Simulation summary

Calculations on Ba1 Ce1 P2 (R-3m) with DFT-r2SCAN yield a net magnetization of 0.00 Bohr magnetons per atom. Calculations on Ba1 Nb6 O21 Rb6 Sn1 (R3) with DFT-r2SCAN yield a ρ_calc of 5.80 g/cm^3, a decomposition energy (negative if stable) of 32 meV atom⁻¹ and a cohesive energy of the solid of 5.75 eV atom⁻¹.